{"compound": "La5Sn2Sb", "space_group": "I4/mcm", "method": "DFT-r2SCAN", "density of states at the Fermi energy [per eV per atom]": 0.68}
{"compound": "Sc4IrZnGa2", "space_group": "R-3m", "method": "DFT-r2SCAN", "density of states at the Fermi energy [per eV per atom]": 0.42}
{"compound": "TiFe3C", "space_group": "Pm-3m", "method": "DFT-r2SCAN", "density of states at the Fermi energy [per eV per atom]": 0.45}
{"compound": "Ir2ZrAl", "space_group": "I4/mmm", "method": "DFT-r2SCAN", "density of states at the Fermi energy [per eV per atom]": 0.20}
{"compound": "Ti2PbC", "space_group": "P63/mmc", "method": "DFT-r2SCAN", "density of states at the Fermi energy [per eV per atom]": 0.51}
{"compound": "LaCu13", "space_group": "Fm-3c", "method": "DFT-r2SCAN", "density of states at the Fermi energy [per eV per atom]": 0.32}
{"compound": "V4InGeN2", "space_group": "P-6m2", "method": "DFT-r2SCAN", "density of states at the Fermi energy [per eV per atom]": 0.47}
{"compound": "Hf3Pd2N", "space_group": "Cmmm", "method": "DFT-r2SCAN", "density of states at the Fermi energy [per eV per atom]": 0.64}
{"compound": "Sc4NSe3", "space_group": "Cmmm", "method": "DFT-r2SCAN", "density of states at the Fermi energy [per eV per atom]": 0.43}
{"compound": "SrIrAl4", "space_group": "Pmma", "method": "DFT-r2SCAN", "density of states at the Fermi energy [per eV per atom]": 0.28}
{"compound": "In3Se2S2", "space_group": "C2/m", "method": "r²SCAN+rVV10", "density of states at the Fermi energy [per eV per atom]": 0.17}
{"compound": "K3Ag", "space_group": "Fm-3m", "method": "DFT-r2SCAN", "density of states at the Fermi energy [per eV per atom]": 0.41}
{"compound": "ordered MgIn4.5Ga0.5", "space_group": "P4/mmm", "method": "DFT-r2SCAN", "density of states at the Fermi energy [per eV per atom]": 0.40}
{"compound": "Zr2B", "space_group": "Cmcm", "method": "DFT-r2SCAN", "density of states at the Fermi energy [per eV per atom]": 0.69}
{"compound": "Sc6Si2TeSe3", "space_group": "C2/m", "method": "DFT-r2SCAN", "density of states at the Fermi energy [per eV per atom]": 0.33}
{"compound": "LaRuGa4", "space_group": "Cmcm", "method": "DFT-r2SCAN", "density of states at the Fermi energy [per eV per atom]": 0.44}